Task: estimate the PBEsol result for Al2Ga3N3P2 (R3m).
Answer: density of states N(E) averaged over approximately EF ± 0.2 eV 0.087 states/eV per atom, Hill-averaged shear modulus GH 60.21 GPa, aggregate Young's modulus Y (VRH) 155.5 GPa, C11 205.5 GPa, C12 78.48 GPa and C13 70.25 GPa

Q: What does HSE06 give for Ga2NiRh3 (P-3m1) (remark: without LO-TO splitting)?
A: The ω_max(Γ) is 248 cm^-1.

Task: estimate the PBEsol result for CGe3Si3Sn (P3m1).
Answer: heat of formation 0.22 eV per atom

Task: estimate the PBEsol result for MgSbO3 (R-3).
Answer: electron effective mass 0.71 m0